DFT results

* hexagonal TiNbAlC (space group P6̄m2), under biaxial strain of +1% in the (0001) plane: PBEsol DOS within ~0.2 eV of E_F 0.361 states/eV per atom, E(ε) − E(0) 3.078 meV atom⁻¹, average in-plane stress (σ_xx + σ_yy)/2 (tensile > 0) 3.402 GPa
* tetragonal PbZn₂PSb (space group P4mm), pressurized to 2 GPa: revTPSS DOS within ~0.2 eV of E_F 0.395 states/eV per atom
* tetragonal CSi₇ (space group P4̄m2): r2SCAN DOS within ~0.2 eV of E_F 0.025 states/eV per atom, Hill shear modulus 78.09 GPa, VRH-averaged elastic modulus E 189.8 GPa, second-order elastic constant C11 215.8 GPa, second-order elastic constant C12 43.93 GPa, second-order elastic constant C13 70.53 GPa
* hexagonal SiC (space group P6̄m2): GFN1-xTB (tight binding) DOS within ~0.2 eV of E_F 0.404 states/eV per atom, Fermi-surface average of v_F 5.701 10⁵ m/s, total-energy difference E − E_P3m1 1360 meV atom⁻¹
* TaSi3Ge4 (space group P-43m): GFN1-xTB (tight binding) DOS within ~0.2 eV of E_F 0.720 states/eV per atom, Hill shear modulus 18.86 GPa, VRH-averaged elastic modulus E 52.35 GPa, second-order elastic constant C11 96.20 GPa, second-order elastic constant C12 68.84 GPa, second-order elastic constant C44 23.38 GPa
* monoclinic VMoS₄ (space group C2/m): LDA (VWN) DOS within ~0.2 eV of E_F 0.552 states/eV per atom
* tetragonal Ba₂SnPbO₆ (space group P4/mmm): vdW-DF-C09 (remark: doubtful) DOS within ~0.2 eV of E_F 0.087 states/eV per atom
* hexagonal Cr₂N, under biaxial strain of +0.75% in the (0001) plane: PBEsol DOS within ~0.2 eV of E_F 0.993 states/eV per atom, E(ε) − E(0) 1.331 meV atom⁻¹, average in-plane stress (σ_xx + σ_yy)/2 (tensile > 0) 3.067 GPa
* Ti6AlBSb (space group P-6): PBEsol DOS within ~0.2 eV of E_F 0.643 states/eV per atom
* AgBSi (space group P63/mmc): LDA DOS within ~0.2 eV of E_F 0.147 states/eV per atom
* GaTaS2Se2 (space group P2/m): r²SCAN+rVV10 DOS within ~0.2 eV of E_F 0.124 states/eV per atom
* rhombohedral MnHgSe₂ (space group R3m): PBE (remark: not the ground state; doubtful) DOS within ~0.2 eV of E_F 0.036 states/eV per atom, spin polarization near E_F 45.14 %